First-principles data

With hybrid DFT (HSE06), we obtain for a Ga atom (bonded to 3 N at 1.90 to 1.91 Å and 1 S at 2.25 Å; bonded to the added S; 1.5 Å into the GaN from the interface at the N face (000-1) of GaN) at an N dangling bond (backed by three Ga) with S in place of the N (charge 0; 0.4 Å into the GaN from the interface at the N face (000-1) of GaN) in a stack of slab of GaN with SiO₂-covered polar faces (remark: one small model of the interface) an IAO atomic charge of gallium in the electronic ground state of 0.73 e.